crystal & space group & case & measured & functional & remark & result \\
\hline
NaCr5C9Se8(001) surface & C2/m & - & - & DFT (PBEsol) & - & surface energy 0.0 J/m² \\
Sr4Pt5 intermetallic & Cmce & - & - & DFT (r2SCAN) & - & volume 25 Å³ per atom \\
ThNi2Ir3 intermetallic & P6/mmm & - & - & DFT (r2SCAN) & - & density 16.01 g/cm³; energy above competing phases -33 meV/atom; cohesive energy 6.68 eV/atom; states at Fermi level 0.67 per eV per atom \\
In5Ge3 & P-4m2 & - & - & DFT (PBEsol) & - & density 6.62 g/cm³; states at Fermi level 0.33 per eV per atom \\
niobium vanadium nitride (NbVN2) & P63/mmc & - & - & DFT (PBEsol) & - & formation energy -1.2 eV per atom \\
Sc2RhIr11Sn2B2 & P4/mmm & (102) surface & - & DFT (r2SCAN) & - & surface energy 2.3 J/m² \\
Fe6Zn intermetallic & C2/m & - & - & DFT (r2SCAN) & - & volume 12 Å³ per atom \\
Mn3RuN & P-4m2 & - & - & DFT (PBEsol) & the magnetic order is undecided & largest atomic moment 1.68 μB; magnetisation 0.00 T; size of the spin polarisation at Fermi level 0.00 %; lead of parallel spins over the best other order -69 meV per magnetic atom \\
cadmium zinc oxide (CdZnO2) & P-4m2 & - & - & DFT (r2SCAN) & - & computed band gap 0.4 eV \\
Ni2NbO5 & I4mm & - & - & r2SCAN+U & - & volume 14 Å³ per atom \\
Hf2N2Se & Immm & - & - & evGW0 & - & computed band gap 3.4 eV \\
Co2O3 & I-4m2 & - & Co2O3 (hexagonal): density = 5.18 g/cm³ & r2SCAN+U+rVV10 & - & density 4.78 g/cm³; energy above competing phases 318 meV/atom \\
beryllium molybdenum nitride (BeMoN2) & P63mc & (0001) face & - & DFT (r2SCAN) & may be polar & surface energy 2.7 J/m² \\
Ni2ZrCN4 & Pmm2 & - & - & r2SCAN+rVV10 & the magnetic order is undecided & largest atomic moment 1.03 μB; magnetisation 0.03 T; size of the spin polarisation at Fermi level 11 % \\
titanium vanadium nitride (Ti5VN8) & F-43m & - & - & DFT (r2SCAN) & - & shear modulus 112 GPa; Young's modulus 291 GPa \\
tetragonal thallium indium diselenide & - & - & density = 7.18 g/cm³ (tetragonal, single crystal, 293 K) & optB86b-vdW & - & density 7.07 g/cm³; energy above competing phases -41 meV/atom \\